First-principles data

When Au$_{4}$GaSb (R3, No. 146) is calculated with PET-OMat-S (machine-learned potential), the formation enthalpy is -0.01 eV atom⁻¹.